First-principles data

Sr2Ag4Zn3Al in P-4m2
functional: r2SCAN meta-GGA
mean Bader charge (Sr): 1.41 e
mean Bader charge (Ag): -0.87 e
mean Bader charge (Zn): -0.05 e
mean Bader charge (Al): 0.83 e